r2SCAN meta-GGA gives B4 C17 Ti14 W4 (R-3m) a compression modulus of 287 GPa.
r2SCAN meta-GGA predicts that Bi3 La5 Ni1 (P-62m) has a compression modulus of 53 GPa.